1. NbV2Sn (space group P4/mmm): r2SCAN 4d-projected local density of states at the Fermi level per eV per niobium atom 0.27, 3d-projected local density of states at the Fermi level per eV per vanadium atom 0.71, 5s-projected local density of states at the Fermi level per eV per tin atom 0.034, 5p-projected local density of states at the Fermi level per eV per tin atom 0.11
2. Cs₂MgMnBr₆ (space group No. 166): HSE06 computed Eg 4.21 eV
3. Li₃Dy₂ErSe₆ (space group No. 12): r2SCAN m*_DOS (electrons) 1.1 mₑ, effective DOS Nc (T = 300 K) 3.1e+19 cm^-3, energy separation to the next conduction band 0.57 eV, hole effective mass mp* 0.77 mₑ, hole DOS mass mdh 2.2 mₑ, valence band effective density of states Nv at 300 K 8e+19 cm^-3
4. CuMg3O4 (space group Cmmm): r2SCAN+U main component Vzz of the EFG tensor at Cu 22.7 ×10²¹ V/m², quadrupole asymmetry parameter for copper 0.10, abs(CQ) for Cu 121 MHz, highest nuclear quadrupole resonance frequency of copper 60.5 MHz
5. SrAuZn₁₁ (space group No. 12): r2SCAN bare conduction-electron plasma energy Ep 5.84 eV, lowest principal unscreened plasma frequency 4.94 eV, energy of the lowest plasmon mode 11.53 eV, −Re(ε)/Im(ε) at a wavelength of 633 nm 0.66, opaque-surface solar absorptance α_sol 24 %, daylight transmittance of a 10 nm film 16 %
6. β-sodium manganese dioxide: r2SCAN+U shortest Mn–O distance 1.92 Å, shortest Na–O distance 2.34 Å
7. LiRhSe2 (space group P-3m1): r2SCAN shifted to the HSE06 gap refractive index for 589 nm light polarised normal to the c axis 4.73, c-axis refractive index at 589 nm 3.18
8. ScSn (space group I41/amd): r2SCAN real part of the dielectric function at 633 nm 7.0, imaginary part of the dielectric function at 633 nm 26